Calculated properties

According to r2SCAN meta-GGA, PbBe2(BO3)2 (space group P-1) has an electron density of states mass of 3.0 m_e, an effective density of conduction states at 300 K of 1.3e+20 per cm³, a distance to the next conduction band of 1.66 eV, a hole mass of 1.8 m_e, a hole density of states mass of 2.9 m_e and an effective density of valence states at 300 K of 1.2e+20 per cm³.

At the r2SCAN meta-GGA level, monoclinic Pd6SnB2 (space group C2/m, #12) shows a permittivity at 633 nm (ε1) of -2.9 and a permittivity at 633 nm (ε2) of 13.